Zr₂Ru₃NiSi₂Ge (#38) / PET-OMat-S (machine-learned potential) (remark: doubtful: the cell and its end members may not have kept one structure) / ΔH_mix relative to Zr₂Ru₃NiSi₃ (Amm2) and Zr₂Ru₃NiGe₃ (Amm2): 24.43 meV per atom